Computed values

We ran PBEsol on SrCaRu2P2 (Imma, no. 74) and found that its ΔHf is -0.9 eV/atom.

When tetragonal TaNi3 is calculated with r²SCAN, the ΔHf is -0.3 eV/atom.

When MgCd3SeSTe2 (Pm, no. 6) is calculated with r²SCAN, the ΔHf is -0.8 eV/atom.

We ran r2SCAN+D3(BJ)-ATM on Mg2ZnCdSn2O8 (Imm2, no. 44) and found that its ΔHf is -2.1 eV/atom.